Computed values

- orthorhombic Ga3PAs2 [Imm2, #44]: PET-OMat-S (machine-learned potential) ΔH_f -0.36 eV per atom
- rhombohedral Y3AlN4 [R-3m, #166]: GGA-PBEsol (remark: doubtful: it includes the strain energy of another functional's geometry) ΔH_f -1.61 eV per atom
- trigonal Zr3Se5Te [P3m1, #156]: r2SCAN+rVV10 (remark: doubtful: it includes the strain energy of another functional's geometry) ΔH_f -1.48 eV per atom
- tetragonal PdPtZn2 [P4/mmm, #123]: GGA-PBE ΔH_f -0.53 eV per atom
- Al3GaS6 [R3]: MACE-MPA-0+D3(BJ) (machine-learned potential) ΔH_f -1.03 eV per atom
- B3 MgS: PET-OMat-S (machine-learned potential) ΔH_f -1.42 eV per atom; vs experimental value: MgS (rock salt, Fm-3m): formation enthalpy = -346 kJ/mol, or -1.79 eV/atom
- CoCuC2 [Amm2]: GGA-PBEsol (remark: doubtful: it includes the strain energy of another functional's geometry) ΔH_f 0.79 eV per atom
- ordered Bi2Se1.5S1.5, atomically thin sheet: GGA-PBEsol ΔH_f -0.22 eV per atom
- tetragonal Ga2S2Te [I4/mmm, #139]: GGA-PBEsol ΔH_f -0.13 eV per atom
- TiSi2O6 [C222]: r²SCAN (remark: doubtful: it includes the strain energy of another functional's geometry) ΔH_f -3.09 eV per atom
- rhombohedral Lu4Y2O9 [R3, #146]: r²SCAN (remark: doubtful: it includes the strain energy of another functional's geometry) ΔH_f -3.80 eV per atom
- Sc3Y2N5 [I4/mmm]: r²SCAN (remark: doubtful: it includes the strain energy of another functional's geometry) ΔH_f -2.08 eV per atom
- CeLaTa2Te2 [P4mm]: LDA (remark: doubtful: it includes the strain energy of another functional's geometry) ΔH_f -0.22 eV per atom
- Nb3V2N5 [R-3m]: PET-OMat-S (machine-learned potential) ΔH_f -0.95 eV per atom
- MgZnO2 [Cm]: SCAN (remark: doubtful: it includes the strain energy of another functional's geometry) ΔH_f -2.31 eV per atom
- Mo2O3S3 [C2/m]: GGA-PBEsol ΔH_f -0.99 eV per atom
- YInO3 [R32]: GGA-PBE (remark: doubtful: it includes the strain energy of another functional's geometry) ΔH_f -2.49 eV per atom
- HfNb3CN3 [Amm2]: GGA-PBEsol ΔH_f -1.29 eV per atom
- triclinic Cs4FeGe2O7 [P-1, #2]: PBE+U ΔH_f -1.98 eV per atom
- trigonal BaGaGeH [P3m1, #156]: GGA-PBE ΔH_f -0.49 eV per atom
- Bi2TeSe [P3m1]: revPBE+D3(BJ) ΔH_f -0.27 eV per atom
- Sc4CN3 [Pm-3m]: PET-OMat-S (machine-learned potential) ΔH_f -1.51 eV per atom
- orthorhombic Ni3Fe [Pmmn, #59]: GGA-PBE (remark: doubtful: it includes the strain energy of another functional's geometry) ΔH_f -0.07 eV per atom
- rock-salt HfN [Fm-3m]: GGA-PBEsol ΔH_f -2.04 eV per atom; vs experimental value: formation enthalpy = -88.2 kcal/mol (B1, 298 K)